At the PBEsol level, ScRhAu2 (space group I-4m2) shows a density of states N(E) averaged over approximately E_F ± 0.4 eV of 0.478 states/eV per atom.

At the HSE06 level, Cd substituting for Al in Sr3Ga2Al2 (space group C2/m) (1 in 8) shows a density of states N(E) averaged over approximately E_F ± 0.4 eV of 0.501 states/eV per atom.

According to HISS, the Cl_O defect in GaPOS3 (space group P1, no. 1) (16.7% Cl) has a calculated largest energy gap near the Fermi level of 2.070 eV, a calculated highest occupied to lowest unoccupied eigenvalue gap of 2.070 eV, a total spin magnetic moment of the cell of 1 μB and a largest on-site spin moment of 0.282 μB.

At the r²SCAN level, the (100) surface of Gd2Pd2In (space group P4/mbm) (3.8 Å film) shows a spin polarisation in the vicinity of the Fermi level of 10.07 % and a largest on-site spin moment of 7.140 μB.